## amorphous ternary oxide containing gallium and zinc in a mole ratio of 2 to 1, O atom (bonded to 2 Ga and 1 Zn at 1.83 to 1.93 Å) (the higher in coupling of 2 such), defect-free, quenched sample 8
HSE06 on r2SCAN geometries results
remark: such values missed their lab check; a learned potential made the glass
C_Q (e²qQ/h) of ¹⁷O: 5.46 MHz

## amorphous In-Ga oxide (In:Ga = 1:2), O atom (bonded to 1 In and 2 Ga at 1.85 to 2.15 Å), defect-free, quenched sample 5
r2SCAN results
remark: such values missed their lab check; a learned potential made the glass
C_Q (e²qQ/h) of ¹⁷O: 5.57 MHz
quadrupolar asymmetry parameter ηQ: 0.76

## amorphous In-Zn oxide (In:Zn = 1:1), O atom (bonded to 3 In and 1 Zn; 3.51 Å from the defect) at interstitial H (charge -1; as a hydroxyl; nearest metals Zn at 2.3 Å, In at 2.5 Å, Zn at 2.5 Å, Zn at 2.7 Å and In at 3.0 Å)
r2SCAN results
remark: such values missed their lab check; a learned potential made the glass; it may ionize in a larger cell; metals trap two of the electrons, and in HSE06 such forms are almost never as stable as charge +1; includes a lasting rearrangement of the glass
C_Q (e²qQ/h) of ¹⁷O: -3.07 MHz
quadrupolar asymmetry parameter ηQ: 0.34

## amorphous ternary oxide containing indium and gallium in a mole ratio of 1 to 5, O atom (bonded to 3 Ga; 3.19 Å from the defect) at an O vacancy (charge +2; the missing O was bonded to 3 Ga; nearest metals Ga at 1.6 Å, Ga at 2.0 Å, Ga at 2.1 Å, In at 2.9 Å and Ga at 3.6 Å)
LAK on r2SCAN geometries results
remark: such values missed their lab check; a learned potential made the glass
C_Q (e²qQ/h) of ¹⁷O: 5.67 MHz

## amorphous ternary oxide containing indium and gallium in a mole ratio of 3 to 1, O atom (bonded to 3 In and 1 Ga at 2.05 to 2.24 Å), defect-free, quenched sample 5
r2SCAN results
remark: such values missed their lab check; a learned potential made the glass
C_Q (e²qQ/h) of ¹⁷O: 1.50 MHz
quadrupolar asymmetry parameter ηQ: 0.68

## amorphous In-Ga-Zn oxide (In:Ga:Zn = 4:1:1), O atom (bonded to 2 In and 2 Zn; to 2 In and 1 Zn without the defect; 3.65 Å from the defect) at an O vacancy with one H 3.7 Å away (charge -1; as H on metal; the missing O was bonded to 4 In; the metals nearest to the vacant site are Ga at 1.7 Å, In at 1.7 Å, In at 1.8 Å, In at 3.2 Å and Zn at 3.6 Å)
LAK on r2SCAN geometries results
remark: such values missed their lab check; a learned potential made the glass; it may ionize in a larger cell; metals trap two of the electrons, and in HSE06 such forms are almost never as stable as charge +1
C_Q (e²qQ/h) of ¹⁷O: 3.98 MHz

## a-InGaZnO (In:Ga:Zn = 2:3:1), O atom (bonded to 2 Ga and 1 Zn; 3.53 Å from the defect) at interstitial H (charge -1; as H on metal; nearest metals Ga at 1.7 Å, Zn at 1.8 Å, Ga at 2.7 Å, Ga at 3.1 Å and In at 3.2 Å)
r2SCAN results
remark: such values missed their lab check; a learned potential made the glass; usually not the lowest form at this charge
C_Q (e²qQ/h) of ¹⁷O: 4.89 MHz
quadrupolar asymmetry parameter ηQ: 0.77

## a-InGaZnO (In:Ga:Zn = 2:1:3), O atom (bonded to 2 In, 1 Ga and 1 Zn at 1.87 to 2.43 Å), defect-free, quenched sample 6
r2SCAN results
remark: such values missed their lab check; a learned potential made the glass
C_Q (e²qQ/h) of ¹⁷O: -3.27 MHz
quadrupolar asymmetry parameter ηQ: 0.84

## amorphous ternary oxide containing gallium and zinc in a mole ratio of 1 to 1, O atom (neighbours Ga at 1.90 Å (which has 4 O), Zn at 1.99 Å (4 O), Zn at 2.15 Å (5 O), Zn at 2.21 Å (4 O); 2.55 Å from the defect) at an O vacancy (charge 0; the missing O was bonded to 2 Ga and 1 Zn; nearest metals Zn at 1.5 Å, Ga at 1.6 Å, Ga at 2.5 Å, Zn at 3.0 Å and Ga at 3.3 Å)
LAK on r2SCAN geometries results
remark: such values missed their lab check; a learned potential made the glass
C_Q (e²qQ/h) of ¹⁷O: -4.61 MHz
quadrupolar asymmetry parameter ηQ: 0.54

## amorphous ternary oxide containing indium and zinc in a mole ratio of 5 to 1, O atom (bonded to 3 In; to 4 In without the defect; 3.89 Å from the defect) at interstitial H (charge +1; as a hydroxyl; nearest metals Zn at 2.4 Å, In at 2.6 Å, In at 2.7 Å, In at 2.8 Å and Zn at 2.8 Å)
LAK on r2SCAN geometries results
remark: such values missed their lab check; a learned potential made the glass
C_Q (e²qQ/h) of ¹⁷O: 3.18 MHz

## amorphous ternary oxide containing indium and zinc in a mole ratio of 1 to 2, O atom (bonded to 2 In and 2 Zn; 2.98 Å from the defect) at interstitial H (charge -1; as H on metal; nearest metals In at 1.9 Å, Zn at 2.0 Å, In at 2.2 Å, In at 3.2 Å and In at 3.2 Å)
HSE06 on r2SCAN geometries results
remark: such values missed their lab check; a learned potential made the glass; usually not the lowest form at this charge
C_Q (e²qQ/h) of ¹⁷O: 2.14 MHz

## a-InGaZnO (In:Ga:Zn = 3:2:1), O atom (neighbours Ga at 1.85 Å (which has 5 O), In at 2.09 Å (5 O), In at 2.12 Å (4 O); 2.53 Å from the defect) at an O vacancy holding one H (charge +1; as H on metal; the missing O was bonded to 2 In, 1 Ga and 1 Zn; nearest metals In at 2.0 Å, In at 2.1 Å, Ga at 2.7 Å, Zn at 2.9 Å and Zn at 3.0 Å)
r2SCAN results
remark: such values missed their lab check; a learned potential made the glass
C_Q (e²qQ/h) of ¹⁷O: 5.07 MHz
quadrupolar asymmetry parameter ηQ: 0.04